First-principles data

the aqueous conversion of [WO3(C6H4O2)(H2O)]²⁻ (distorted octahedral, singlet, ligand bound by 2 phenolic O) to [WO3(C6H4O2)]²⁻ (trigonal bipyramidal, singlet, ligand bound by 2 phenolic O), balanced by liquid water; ligand, in any protonation state: catecholate; LC-ωPBE-D3(BJ)/SMD//B3LYP-D4 with no outer waters (remark: not checked against measurements); Gibbs energy change under standard-state conditions at 25 °C: -11.9 kJ mol⁻¹
conversion of singlet octahedral [HfCl2(OH)3(H2O)]⁻ to singlet trigonal bipyramidal [HfCl2(OH)3]⁻ in aqueous solution, balanced by liquid water; ωB97M-V/SMD//B3LYP-D4 with no outer waters (remark: not checked against measurements); Gibbs energy change under standard-state conditions at 25 °C: 21.6 kJ mol⁻¹